We ran LDA on brucite MgH₂O₂ (remark: doubtful) and found that its hole mass (harmonic mean over directions) is 1.284 m_e.